Y2Zn3 in Immm, No. 71 by r²SCAN => DOS at EF 0.78 per eV per atom